{"compound": "ZnPtRuTi", "space_group": "F-43m", "method": "r2SCAN", "wavelength (dip in reflectance) [nm]": 540, "reflectance (dip in reflectance) [%]": 47}
{"compound": "IrRhZrSc", "space_group": "F-43m", "method": "r2SCAN", "wavelength (dip in reflectance) [nm]": 460, "reflectance (dip in reflectance) [%]": 34}
{"compound": "AlRuMnNb", "space_group": "F-43m", "method": "r2SCAN", "wavelength (dip in reflectance) [nm]": 460, "reflectance (dip in reflectance) [%]": 45}
{"compound": "La2Ni3Ga6", "space_group": "P-62m", "method": "r2SCAN", "wavelength (dip in reflectance) [nm]": 560, "reflectance (dip in reflectance) [%]": 43}
{"compound": "Ir3Zr2Sc2", "space_group": "R-3m", "method": "r2SCAN", "wavelength (dip in reflectance) [nm]": 440, "reflectance (dip in reflectance) [%]": 39}
{"compound": "NiY2Sb4", "space_group": "P-4m2", "method": "r2SCAN+rVV10", "wavelength (dip in reflectance) [nm]": 490, "reflectance (dip in reflectance) [%]": 37}
{"compound": "Fe3Ti2Zr", "space_group": "P4/mmm", "method": "r2SCAN", "wavelength (dip in reflectance) [nm]": 440, "reflectance (dip in reflectance) [%]": 48}
{"compound": "RuTh2B10", "space_group": "Pbam", "method": "r2SCAN", "wavelength (dip in reflectance) [nm]": 520, "reflectance (dip in reflectance) [%]": 35}